{"compound": "LaFe12B6", "space_group": "R-3m", "method": "r2SCAN meta-GGA", "E_form [eV/atom]": -0.16}